Computed values

- substrate-free ZrO2 film 5 cation layers thick, cut parallel to the (111) plane of the non-polar Pbcn crystal, H2O adsorbed on both surfaces at 2 per 48 Å² each, indexed to lattice parameters 5.0, 5.6 and 5.2 Å: r2SCAN+rVV10 (remark: the same calculation in HSE06 missed its lab check; the Pbcn crystal isn't quite a minimum; it may have no barrier to the lower form; sensitive to the arrangement of H; only metastable; the k-mesh can miss a band edge) ionization energy from the bulk VBM averaged over both surfaces 7.61 eV
- unsupported 6-cation-layer HfO2 (100) slab cleaved from the antipolar Pbca phase, H2O adsorbed on both surfaces at 3 per 26 Å² each, indexed to lattice parameters 10.0, 5.2 and 5.0 Å: r2SCAN+rVV10 (remark: the same calculation in HSE06 missed its lab check; some molecules are loosely bound and turn easily; sensitive to the arrangement of H; the k-mesh can miss a band edge) ionization energy from the bulk VBM averaged over both surfaces 7.89 eV
- unsupported 6-cation-layer (001) slab cleaved from ferroelectric o-HfO2 (Pca21), polar axis c, 1×2 cell, with 2 × (OH⁻ added on the positive face and H⁺ added on the negative face), doped with 1 La for Hf and 1 F for O per 52 Å² cell, dopants in the outermost cation layer at the polarization's positive face: one-shot HSE06 on r2SCAN+rVV10 orbitals and geometries (remark: not checked against measurements; sensitive to the arrangement of H; the k-mesh can miss a band edge) ionization energy (IE) of the surface toward which the polarization points 7.59 eV, ionization potential (IP) of the negative polar face 6.47 eV, electron affinity (EA) on the face with positive polarisation charge 2.45 eV, electron affinity of the negative polar surface 1.32 eV, calculated electronic band gap (counting any surface states) 5.14 eV
- wurtzite ZnO (10-10) slab model (space group P63mc, 6 cation layers, no substrate), 2×1 supercell, 2 H2O adsorbed on each surface per 34 Å² cell: one-shot HSE06 on r2SCAN+rVV10 orbitals and geometries (remark: not checked against measurements; sensitive to the arrangement of H; the k-mesh can miss a band edge) ionization energy averaged over both surfaces 6.88 eV, E_ea averaged over the two sides 3.99 eV, calculated electronic band gap (counting any surface states) 2.89 eV
- freestanding rutile-type SnO2 (P42/mnm) nanosheet with (100) faces and a thickness of 6 cation layers, 2×1 cell, with 1 × (O replaced by 2 Cl) on each face per 30 Å² cell: one-shot HSE06 on r2SCAN+rVV10 orbitals and geometries (remark: this method missed its lab check; the k-mesh can miss a band edge) ionization energy from the bulk VBM averaged over both surfaces 9.59 eV
- a free-standing (111) film of 6 cation layers cut from cubic (fluorite, Fm-3m) CeO2, bare: one-shot HSE06 on r2SCAN+rVV10 orbitals and geometries (remark: this method missed its lab check; the k-mesh can miss a band edge) ionization energy from the bulk VBM averaged over both surfaces 7.22 eV
- unsupported 8-cation-layer (110) slab cleaved from ferroelectric o-Hf0.5Zr0.5O2 (Pca21), c-axis polarization, alternating hafnium and zirconium planes, H2O uptake of 1 per 37 Å² per side: one-shot HSE06 on r2SCAN+rVV10 orbitals and geometries (remark: this method missed its lab check; sensitive to the arrangement of H; the k-mesh can miss a band edge) ionization energy from the bulk VBM averaged over both surfaces 7.19 eV
- a free-standing (0001) film of 3 cation layers cut from wurtzite (P63mc) GaN, 2×2 cell, with 3 × (OH⁻ added on the positive face and H⁺ added on the negative face) per 35 Å² cell: HSE06 on r2SCAN+rVV10 geometries (remark: not checked against measurements; sensitive to the arrangement of H; the k-mesh can miss a band edge) ionization energy (IE) of the surface toward which the polarization points 7.47 eV, ionization potential (IP) of the negative polar face 4.95 eV, electron affinity (EA) on the face with positive polarisation charge 4.15 eV, electron affinity of the negative polar surface 1.63 eV, calculated electronic band gap (counting any surface states) 3.31 eV
- free-standing (101) slab of tetragonal (P42/nmc) HfO2 with 6 cation layers, planes indexed in a 3.6 Å × 3.6 Å × 5.2 Å cell, no surface passivation, 1 substitutional Ca (Hf site, 2nd cation layer) and 1 vacant O site per 45 Å² cell: r2SCAN+rVV10 (remark: not checked against measurements; the doped film is only metastable; the k-mesh can miss a band edge) depth of the valence band maximum below the vacuum level of the face near the dopants 6.26 eV, ionization energy (IE) on the side opposite the dopants 7.16 eV, electron affinity of the surface near the dopants 1.81 eV, electron affinity of the far surface 2.71 eV, calculated electronic band gap (counting any surface states) 4.45 eV
- 8-cation-layer unsupported (110) slab of anatase TiO2 (space group I41/amd), zero adsorbate coverage: r2SCAN+rVV10 (remark: not checked against measurements; the k-mesh can miss a band edge) ionization energy averaged over both surfaces 7.30 eV, E_ea averaged over the two sides 4.38 eV, calculated electronic band gap (counting any surface states) 2.92 eV
- free-standing (-111) slab of monoclinic (P21/c) ZrO2 with 6 cation layers, bare, doped with 1 Si for Zr per 44 Å² cell, dopants in the outermost cation layer: one-shot HSE06 on r2SCAN+rVV10 orbitals and geometries (remark: not checked against measurements; the k-mesh can miss a band edge) depth of the valence band maximum below the vacuum level of the face near the dopants 8.29 eV, ionization energy (IE) on the side opposite the dopants 7.59 eV, electron affinity of the surface near the dopants 3.19 eV, electron affinity of the far surface 2.49 eV, calculated electronic band gap (counting any surface states) 5.10 eV
- a free-standing (100) film of 6 cation layers cut from polar orthorhombic (Pca21) Hf0.5Zr0.5O2, polar axis c, Hf and Zr in alternate planes, 1×2 cell, bare, doped with 1 La for Hf and 1 interstitial H per 51 Å² cell, dopants in the middle layers: one-shot HSE06 on r2SCAN+rVV10 orbitals and geometries (remark: not checked against measurements; the k-mesh can miss a band edge) ionisation energy (face with the higher vacuum level before doping) 8.30 eV, ionisation energy (face with the lower vacuum level before doping) 8.29 eV, electron affinity (face with the higher vacuum level before doping) 3.02 eV, electron affinity (face with the lower vacuum level before doping) 3.01 eV, calculated electronic band gap (counting any surface states) 5.28 eV
- unsupported 6-cation-layer (100) slab cleaved from ferroelectric o-HfO2 (Pca21), polar axis along c, 1×2 supercell, clean surfaces, 2 Y substituting for Hf in the second cation layer, 1 O vacancy, both per 51 Å² supercell: r2SCAN+rVV10 (remark: not checked against measurements; the k-mesh can miss a band edge) depth of the valence band maximum below the vacuum level of the face near the dopants 7.15 eV, ionization energy (IE) on the side opposite the dopants 7.67 eV, electron affinity of the surface near the dopants 3.23 eV, electron affinity of the far surface 3.76 eV, calculated electronic band gap (counting any surface states) 3.91 eV
- a free-standing (001) film of 6 cation layers cut from polar orthorhombic (Pca21) HfO2, polar axis c, 1×2 cell, with 2 × (OH⁻ added on the positive face and H⁺ added on the negative face), doped with 1 Nb for Hf and 1 N for O per 52 Å² cell, dopants in the middle layers: one-shot HSE06 on r2SCAN+rVV10 orbitals and geometries (remark: not checked against measurements; sensitive to the arrangement of H; the k-mesh can miss a band edge) ionization energy (IE) of the surface toward which the polarization points 7.03 eV, ionization potential (IP) of the negative polar face 5.81 eV, electron affinity (EA) on the face with positive polarisation charge 2.55 eV, electron affinity of the negative polar surface 1.32 eV, calculated electronic band gap (counting any surface states) 4.49 eV
- free-standing α-Ga2O3 in the corundum structure (R-3c, (01-12) slab, thickness = 8 cation layers), H2O adsorbed on both surfaces at 1 per 27 Å² each, indexed to lattice parameters 5.0, 5.0 and 13.4 Å: r2SCAN+rVV10 (remark: the same calculation in HSE06 missed its lab check; sensitive to the arrangement of H; the k-mesh can miss a band edge) ionization energy from the bulk VBM averaged over both surfaces 7.07 eV
- a free-standing (100) film of 3 cation layers cut from body-centred tetragonal (P42/mnm) AlN, indexed on a 5.3 × 5.3 × 3.1 Å cell, bare: one-shot HSE06 on r2SCAN+rVV10 orbitals and geometries (remark: this method missed its lab check; the k-mesh can miss a band edge) ionization energy from the bulk VBM averaged over both surfaces 6.67 eV